According to r²SCAN+SOC, Pt2SnBi (P-6m2) has a density of electronic states g(E) within roughly 0.2 eV on either side of the Fermi level of 0.395 states/eV per atom and a mean magnitude of the group velocity on the Fermi surface of 7.941 10⁵ m/s. At the LDA level, substitutional Ni on the Pt site in GaIn8Pt3 (Pm-3m) (site fraction 1/6) (remark: doubtful: it includes the strain energy of another functional's geometry) shows a substitutional energy of 1.03 eV. According to r²SCAN+SOC, Zn6Pt3Ba2 (10-10) (P-62m) (13.5 Å thick) has a density of electronic states g(E) within roughly 0.2 eV on either side of the Fermi level of 0.410 states/eV per atom. According to vdW-DF2, AlNb4B (101) (P4/mcc) (5.8 Å thick) has a work function Φ of 4.13 eV. According to PBEsol, Ti3CN2 (100) (P4/nmm) (4.5 Å thick) has a density of electronic states g(E) within roughly 0.2 eV on either side of the Fermi level of 0.434 states/eV per atom. At the PET-OMAD-S (machine-learned potential) level, a neutral Ga-on-Al antisite (site 2 of 2) in GaAl2B3N6 (Pm) (24-atom cell, from the pure elements) shows an E_f of 1.73 eV. According to PBEsol, a (100)-cut slab of Ni4Pd (approximately 7 Å thick, {211} in cubic notation) has a total magnetic moment per atom of 0.60 μB/atom. At the HSE06@PBE level, Ga5NP4 (Imm2) shows a theoretical Eg of 1.04 eV. At the PBEsol level, Ga3Nb4Ta (101) (I4/mcm) (11.3 Å thick) shows a surface formation energy of 2.37 J/m². At the PBEsol level, Li6NCl3 (P-3m1) shows a C13 of 17.20 GPa, a C33 of 71.82 GPa, a C44 of 25.27 GPa, a ν_VRH of 0.211, a longitudinal sound velocity vl (polycrystalline) of 6.283 km s⁻¹ and a transverse elastic wave velocity in the polycrystal of 3.800 km s⁻¹. According to r²SCAN, InCs2Br3Cl2 (Cm) has a bulk modulus B0 of 10 GPa. At the HSE06 level, substitutional Br on the O site in Zr3O (P6322) (site fraction 1/6) shows a density of electronic states g(E) within roughly 0.4 eV on either side of the Fermi level of 0.478 states/eV per atom. At the LDA level, GaNi2La (10-10) (P63/mmc) (14.4 Å thick) shows a density of electronic states g(E) within roughly 0.2 eV on either side of the Fermi level of 0.732 states/eV per atom. At the r²SCAN level, PdNbSi (10-10) (P-62m) (9.2 Å thick) shows an average nearest-neighbor distance ⟨dNN⟩ of 2.485 Å, a vertical distance between the film's topmost and bottommost nuclei of 8.044 Å and a shortest nearest-neighbor distance of 2.342 Å. According to SevenNet-0 (machine-learned potential), RhCo2Pt (I-4m2) has a Voigt–Reuss–Hill shear modulus of 55.95 GPa, a VRH-averaged elastic modulus E of 155.4 GPa, a C11 of 269.1 GPa, a C12 of 233.4 GPa, a C13 of 202.8 GPa and a C33 of 275.9 GPa. At the r²SCAN+rVV10 level, CrTi3Cu2S8 (R-3m) (remark: not the ground state) shows a density of electronic states g(E) within roughly 0.4 eV on either side of the Fermi level of 0.367 states/eV per atom and a maximum site-projected spin moment of 2.784 μ_B.